First-principles data

Calculations on a surface Ga atom (bonded to 3 O, and to O of the adsorbate; 0.4 Å below the adsorbate-free surface's top heavy atom) beside intact adsorbed HCOOH on adsorbate-free β-Ga2O3(010) (at a coverage of 0.73/nm²) with r²SCAN on r²SCAN+rVV10 geometries (remark: the surface is metastable, as it has a lower form; at best metastable, as a reacted form is lower; a bond of the surface opens) yield a Q_Bader of Ga (ground state) of 1.88 e and a Bader charge on Ga in the core-hole state, including the charge of the hole of 2.25 e.
With r²SCAN on r²SCAN+rVV10 geometries, we obtain for a surface Ga atom (bonded to 3 As, and to N of the adsorbate; 0.2 Å below the adsorbate-free surface's top heavy atom) beside intact adsorbed HfCp(NMe2)3 on bare GaAs(110) (coverage 0.74 per nm²) a Q_Bader of Ga (ground state) of 0.87 e and a Bader charge on Ga in the core-hole state, including the charge of the hole of 0.84 e.